Computed values

| Crystal | Symmetry | System | Method | Theoretical Eg (direct) [eV] |
|---|---|---|---|---|
| C4Cl3CoO4Ge | R3 | at 2 GPa | HSE06+D3(BJ) | 4.662 |